Simulation summary

Compound, Symmetry, System, Method, Integrated spin density summed over all La sites [electrons], Integrated spin density summed over all N sites [electrons], Integrated spin density summed over all O sites [electrons], Integrated spin density summed over all Zr sites [electrons]
monoclinic ZrO2, P21/c, "La on Zr's site next to N on O's site, charge +3, spin 1/2, on the O site with 3 Zr at a mean 2.09 Å, about C1 symmetry", HSE06, 0.00, 0.66, 0.32, 0.02
A-type La2O3, -, "Zr–N defect pair (Zr_{La}–N_{O}), charge state +3, total spin 1/2, O site with CN = 4 (avg. O–La 2.39 Å), point group ≈ C1", HSE06, 0.03, 0.68, 0.30, 0.00